Calculated properties

At the rev-vdW-DF2//r²SCAN+rVV10 level, the etch step CCl4(g) → CCl3 (near the surface, with no covalent bond to it) + Cl (on 1 Co and 1 Si) (CCl4 breaking its C-Cl bond) on CoSi2(111) (clean, Si-Co-Si termination) (1.10 nm² cell) (remark: not checked against measurements; the path was followed in a higher electronic state) shows a reaction energy relative to the separated reactants of -0.63 eV.
According to optB88-vdW//rev-vdW-DF2, the surface reaction CH3N(C)CH2CNCH_ads → CH3N(C)CH2CNC_ads + H_ads on single-crystal Ni(111) (remark: the same calculation in rev-vdW-DF2 missed its lab check) has a barrier height from the adsorbed reactant to the transition state of 0.54 eV.
According to r2SCAN, an O atom (bonded to 2 In and 1 Ga; 2.66 Å from the defect) at an O vacancy holding two H (charge +2; as one H on metal and a hydroxyl; the missing O was bonded to 1 In and 2 Ga; nearest metals In at 2.0 Å, Ga at 2.2 Å, Ga at 2.2 Å, Ga at 3.2 Å and In at 3.3 Å) in amorphous In-Ga oxide (In:Ga = 1:1) (remark: not checked against measurements; a learned potential made the glass; the structure isn't a minimum in HSE06; without the cell's charged background, about 0.2 eV higher per unit of positive charge; with the core hole its sign may differ) has an initial-state chemical shift of the O 1s binding energy from its mean in the defect-free film of -0.33 eV and an O 1s binding energy shift without final-state effects, relative to the same atom in the absence of the defect of 0.11 eV.
At the PBE0-D3(BJ) level, the gas-phase reaction NbCl5 + NH3 → NbCl4(NH2) + HCl shows an absolute value of the TS imaginary frequency of 276 cm^-1, a length of the N-H bond being cleaved at the first-order saddle point of 1.603 Å, a length of the Nb-Cl bond being cleaved at the first-order saddle point of 3.033 Å, a TS Cl-H bond distance (bond being made) of 1.380 Å and a TS Nb-N bond distance (bond being made) of 2.043 Å.
According to optB88-vdW//rev-vdW-DF2, the reaction CH3C(CH)CC(CH)CH3* + O* → CH3C(C)CC(CH)CH3* + OH* on Ru(10-11) (remark: not checked against measurements) has a ΔE of reaction with adsorbates at infinite separation of 0.31 eV.
At the r²SCAN+rVV10 level, Ru(EtCp)2 adsorbed on hydroxylated wurtzite ZnO(10-10), with 3.0 terminal OH, 3.0 bridging OH and 3.0 H2O per nm² (coverage 0.75 per nm², intact) shows a surface distortion energy of 0.04 eV, an E_def(adsorbate) of 0.08 eV, an interaction energy of the strained adsorbate and surface in the distortion/interaction analysis of -1.07 eV and a non-local dispersion part of the adsorption energy of -0.67 eV.
At the r2SCAN level, Ti-doped polar orthorhombic ZrO2 (Pca2₁) with Ti on 18.8% of cation sites (stress-free, one quasi-random Zr26Ti6O64 cell, uniform polarization reversal with the polar and spacer layers swapping roles) (remark: not checked against measurements) shows a ΔE between final and initial polarization states, E_final − E_initial, with dopants kept on their original sites of -12.9 meV per formula unit and a spontaneous polarization Ps (half the switched charge along c) of 39.4 μC cm⁻².
At the r²SCAN+rVV10 level, Pca2₁ ZrO2 with 3.12% Y on cation sites and 1.56% F on anion sites (stress-free, one quasi-random Zr31YO63F cell, single domain, axis 1 the long one and 3 along the polarization as counted from fluorite) (remark: not checked against measurements) shows a piezoelectric coefficient d33 of -2.6 pm/V, a piezoelectric coefficient d31 of -2.4 pm/V, a piezoelectric coefficient d32 of -3.1 pm/V, a piezoelectric coefficient d15 of -2.9 pm/V, a piezoelectric coefficient d24 of 8.3 pm/V and a d33,f (clamped film, along c) of -4.35 pm/V.
At the rev-vdW-DF2//r²SCAN+rVV10 level, the reaction O-H* + HfCl4 → O-HfCl3* + HCl at a full inhibitor layer of 1,3-dimethylimidazol-2-ylidene (bound by IMe + H* → C5H9N2*; 0.7 per nm²) on non-crystalline SiO2 with 4.1 surface OH groups per square nanometer (1.45 nm² cell) (remark: not checked against measurements; one patch of a glass that a learned potential made; the slab has a lower form) shows a ΔETS (vs. separated reactants) of -1.20 eV, a surface reaction barrier starting from the adsorbed state of 0.77 eV, a ΔE‡ shift of the TS level by the inhibitor (inhibited − uninhibited, best site on each) of -0.73 eV, a reaction energy to the adsorbed products, relative to the separated reactants of -1.60 eV and a reaction energy from the separated reactants to the separated products of -1.24 eV.
According to optB88-vdW//rev-vdW-DF2, RhF3/Rh(111) (remark: the same calculation in rev-vdW-DF2 missed its lab check; some starts fell apart, so it may be short-lived) has an adsorption energy E_ads (negative = bound) of -3.75 eV and an E_f [reference phases: Rh(s), HF(g), H2(g)] of 0.82 eV.
According to r²SCAN+rVV10, oxygen-deficient Al-doped rutile TiO2 (2 Ti-site Al and 1 O vacancy in 16 f.u.) (lowest arrangement found, (101) film at +1% biaxial strain, space group P1) (remark: not checked against measurements; the rutile cell can't hold a distortion that may lower it; for one orientation of the dopants) has an average bond length at the Al sites of 1.908 Å, a minimum Al bond distance d_min of 1.860 Å, an effective number of nearest neighbors around Al of 5.9, a maximum Al displacement from the ideal position of 0.08 Å, an average bond length at the Ti sites of 1.939 Å and a minimum Ti bond distance d_min of 1.746 Å.
According to transition-state theory with Eckart tunneling on PW6B95-D3(BJ)//ωB97X-D3(BJ), the bimolecular gas-phase abstraction step SiH3 + Ta(CH3)3Cl2 → SiH3Cl + Ta(CH3)3Cl (remark: not checked against measurements; part of the path wasn't followed, so the barrier may be higher; overstated, as the saddle lies below the reactants; strong spin-orbit coupling is left out) has a log10 k at 100 °C (high-pressure limit, k in cm³ molecule⁻¹ s⁻¹) of -11.0, a log10 k at 200 °C (high-pressure limit, k in cm³ molecule⁻¹ s⁻¹) of -11.5, a log10 k at 300 °C (high-pressure limit, k in cm³ molecule⁻¹ s⁻¹) of -11.7 and a log10 k at 400 °C (high-pressure limit, k in cm³ molecule⁻¹ s⁻¹) of -11.9.
At the LDA level, Pca2₁ ZrO2 with Gd on 6.25% and Nb on 6.25% of the cation sites (stress-free, one quasi-random Zr28Gd2Nb2O64 cell, uniform polarization reversal through the tetragonal structure) (remark: the same calculation in r2SCAN+rVV10 missed its lab check; real films switch at far lower fields) shows an Ec,int from the path's maximum slope, forward direction of 8.6 MV/cm and an intrinsic switching field from the maximum slope of the energy path, backward of 9.3 MV/cm.
According to CCSD(T)//ωB97X-D3(BJ), the gas-phase dissociation OsO2F → OsOF + O (remark: not checked against measurements; some of this molecule's thresholds have a large triples correction) has a D_0 of 6.08 eV.
At the optB88-vdW//r²SCAN+rVV10 level, the reaction O-[C4H12NSi]* + Mo(NMe2)4 → O-Mo(NMe2)3* + [C4H12NSi]NMe2 (Mo(NMe2)4 = tetrakis(dimethylamido)molybdenum) at a full inhibitor layer of bis(dimethylamino)dimethylsilane (bound by SiMe2(NMe2)2 + H* → SiC4H12N* + C2H7N; 1.8 per nm²), less one molecule per cell, on amorphous Al2O3 with 7.2 OH per nm² (1.11 nm² cell) (remark: not checked against measurements; one patch of a glass that a learned potential made; the slab has a lower form) shows a reaction energy to the adsorbed products, relative to the separated reactants of 0.48 eV and a reaction energy from the separated reactants to the separated products of 0.58 eV.
At the rev-vdW-DF2 level, the surface reaction CH3C(ads) + O(ads) → CH2C(ads) + OH(ads) on W(110) shows a transition-state C–H bond length for the bond being broken of 1.56 Å, a H···O distance in the TS geometry (bond making) of 1.22 Å, an imaginary frequency of the transition state (magnitude, rigid slab) of 1338 cm^-1, a Bader charge on the adsorbate in the transition state (net) of -1.83 e and a ZPE difference between transition state and initial state of -0.14 eV.
According to optB88-vdW//rev-vdW-DF2, SiH3N(C(CH3)(NCH3))(CH3) adsorbed on the Cu(111) surface (remark: the same calculation in rev-vdW-DF2 missed its lab check; some starts fell apart, so it may be short-lived) has an adsorption energy E_ads (negative = bound) of -0.83 eV and a formation energy relative to CH4(g), NH3(g), SiH4(g) and H2(g) of 3.34 eV.
According to r²SCAN+rVV10, wurtzite GaN with B on 16.7% of the cation sites (stress-free, one quasi-random Ga40B8N48 cell, single domain) has a clamped-ion component C33 of the elastic tensor of 502 GPa.
According to HSE06 ΔSCF on r²SCAN+rVV10 geometries, a C atom (in C2H3O; bonded to O and C, and to O of the surface) of reacted acetic acid (split into C2H3O (on Hf and O) and OH (on Hf)) on bare monoclinic HfO2(001) (coverage 0.95 per nm²) (remark: not checked against measurements; the surface is metastable, as it has a lower form; other products may be lower; less sure, as electrons probably drifted into a level that the hole pulls down) has a ΔBE(C 1s) vs. C bonded to 2 O and C in AcOH(g) of -0.18 eV.
At the HSE06 level, a complex of the O interstitial and a N atom occupying a C lattice site in 4H-SiC (P6_3mc, hexagonal) (4H polytype, charge 0, spin 1/2, on the quasi-cubic site of C, about Cs symmetry, nucleus: O with 1 C at 1.41 Å and 2 Si at 1.62 to 2.07 Å, part of the defect, 1.62 Å from the atom with the most spin) (remark: this charge is never the stable one) shows an isotropic ¹⁷O hyperfine constant A_iso of -15.9 MHz, a ¹⁷O anisotropic HFCC A_aniso (A∥ = A_iso + 2A_aniso) of -0.23 MHz, an eQV_zz/h at the ¹⁷O nucleus of -8.82 MHz, an asymmetry parameter η of 0.38, a ∫(ρ↑ − ρ↓) dV over the atom's Voronoi cell of 0.006 electrons and a s-orbital spin population in the atom's PAW sphere of 0.002 electrons.
According to r2SCAN, an O atom (bonded to 3 In and 1 Zn; 3.48 Å from the defect) at an O vacancy holding one H (charge -1; as H on metal; the missing O was bonded to 2 In and 1 Ga; nearest metals Ga at 1.5 Å, In at 1.7 Å, In at 2.3 Å, Ga at 3.8 Å and In at 3.9 Å) in In-Ga-Zn oxide (amorphous, 2:1:1 metal atomic ratio) (remark: not checked against measurements; a learned potential made the glass; metals trap two of the electrons, and in HSE06 such forms are almost never as stable as charge +1; without the cell's charged background, about 0.2 eV higher per unit of positive charge; with the core hole its sign may differ) has an initial-state chemical shift of the O 1s binding energy from its mean in the defect-free film of 0.06 eV and an O 1s binding energy shift without final-state effects, relative to the same atom in the absence of the defect of -0.20 eV.
According to harmonic transition-state theory on optB88-vdW//rev-vdW-DF2, the reaction Al(CH3)I* → Al(CH3)* + I* on Mo(110) (remark: the same calculation in rev-vdW-DF2 missed its lab check on barriers; an earlier saddle may be higher) has a log10 kb (s⁻¹ per site, unit coverages) at 300 °C of 10.0.
According to LAK on r²SCAN geometries, an In atom (bonded to 5 O; 3.77 Å from the defect) at an O vacancy (charge 0; the missing O was bonded to 3 In; nearest metals In at 1.7 Å, In at 2.0 Å, In at 2.1 Å, In at 3.7 Å and In at 3.7 Å) in non-crystalline In-Ga oxide of metal composition In:Ga = 3:1 (remark: such values missed their lab check, which had only other elements; a learned potential made the glass; the structure isn't a minimum in HSE06; it may ionize in a larger cell) has a C_Q(¹¹⁵In) of 137 MHz.
According to PBE0-D3(BJ)//ωB97X-D3(BJ), CoCl2Br → CoClBr + Cl (gas phase) (remark: not checked against measurements) has a D_0 of 1.97 eV.
At the r²SCAN-D4//ωB97X-D3(BJ) level, electron-impact ion-pair formation from gas-phase WF2Cl giving WF2⁺ and Cl⁻ (remark: not checked against measurements) shows a thermodynamic threshold (T = 0 K) of 9.00 eV.
According to r2SCAN, the 13 O atoms (those within 4 Å of the defect) at an O vacancy (charge +2; the missing O was bonded to 3 Ga; nearest metals Ga at 2.1 Å, Ga at 2.6 Å, Ga at 2.7 Å, Ga at 3.1 Å and Ga at 3.4 Å) in non-crystalline In-Ga oxide of metal composition In:Ga = 1:5 (remark: not checked against measurements; a learned potential made the glass; includes a lasting rearrangement of the glass; without the cell's charged background, about 0.2 eV higher per unit of positive charge) has a mean initial-state chemical shift in O 1s binding energy with respect to the same sites in the defect-free host of 0.18 eV.
At the r2SCAN level, an In atom (bonded to 6 O; to 5 O without the defect; 2.65 Å from the defect) at interstitial H (charge -1; as a hydroxyl; nearest metals Zn at 2.6 Å, In at 2.7 Å, In at 2.8 Å, Zn at 2.9 Å and In at 3.1 Å) in non-crystalline In-Zn oxide of metal composition In:Zn = 2:1 (remark: not checked against measurements; a learned potential made the glass; it may ionize in a larger cell; metals trap two of the electrons, and in HSE06 such forms are almost never as stable as charge +1; without the cell's charged background, about 0.2 eV higher per unit of positive charge; with the core hole its sign may differ) shows an initial-state chemical shift of the In 1s binding energy from its mean in the defect-free film of 0.05 eV and an In 1s binding energy shift without final-state effects, relative to the same atom in the absence of the defect of 0.16 eV.
According to HSE06 on r²SCAN geometries, an O atom (bonded to 1 In, 1 Ga and 2 Zn at 1.95 to 2.27 Å) in In-Ga-Zn oxide (amorphous, 1:1:2 metal atomic ratio) (defect-free, quenched sample 1) (remark: such values missed their lab check; a learned potential made the glass) has a ¹⁷O quadrupolar coupling constant C_Q of 2.43 MHz.
At the LAK on r²SCAN geometries level, a Zn atom (bonded to 4 O; 3.75 Å from the defect) at interstitial H (charge +1; as a hydroxyl; nearest metals Ga at 2.4 Å, Zn at 2.6 Å, In at 2.6 Å, Ga at 3.1 Å and Ga at 3.5 Å) in amorphous In-Ga-Zn oxide (In:Ga:Zn = 1:1:4) (remark: such values missed their lab check; a learned potential made the glass) shows a ⁶⁷Zn quadrupolar coupling constant C_Q of -20.0 MHz.
According to transition-state theory on rev-vdW-DF2//r²SCAN+rVV10, the reaction [C4H9S]* + MoCl5 → Cl* + [C4H9S]MoCl4 at a full inhibitor layer of butanethiol (bound by BuSH + OH* → C4H9S* + H2O; 3.1 per nm²), less one molecule per cell, on non-crystalline Ta2O5 with 4.7 surface OH groups per square nanometer (1.27 nm² cell, gas at 10 Pa) (remark: not checked against measurements; one patch of a glass that a learned potential made; the slab has a lower form; with estimated vibrations) has a log10 of the probability of reaction per gas-surface collision at 400 °C of 0.0.
According to rev-vdW-DF2//r²SCAN+rVV10, the etch step (*N)2Si(OH)2 + H2O(g) → (*N)Si(OH)3 + *NH (H2O breaking the Si-N back bond; once the site has reacted with 1 H2O; the site also has a dative bond to *NH2) on β-Si3N4(0001) terminated with 6.0 NH2/nm² and 6.0 NH/nm² (1.50 nm² cell) (remark: r2SCAN+rVV10 missed its lab check on barriers; a higher saddle may lie on the way; a lower path may exist) has an E(TS) − E(adsorbed state) of 1.18 eV and an apparent activation barrier relative to the separated reactants of 0.62 eV.
At the PBEsol level, TiSi2 (Fddd, orthorhombic) (C54 structure, axes b < a < c, in shear on (001) along [100], other stresses relaxed) (remark: not checked against measurements) shows an engineering shear strain at peak shear stress of 24.5 %.